Computed values

Within r²SCAN, Ga₅FeHf (P4/mmm) is found to have a theoretical band gap E_g of 0.00 eV.
Within r²SCAN, WSCl₄ (P-1) (at 1 GPa) is found to have a theoretical band gap E_g of 1.95 eV.
Within HSE06, paramontroseite VO₂ (+3.6% shear strain between [001] and [100]) (remark: doubtful) is found to have a theoretical band gap E_g of 1.20 eV. In the lab, unstrained VO2 (monoclinic M) shows a band gap of 0.7 eV (approximate, insulating low-temperature phase).
Within HSE06, MoC (Cmcm) (at 8 GPa) is found to have a theoretical band gap E_g of 0.00 eV. Measurements on MoC (NaCl type, Fm-3m) at ambient pressure find a band gap of 0 eV (a metal, no gap).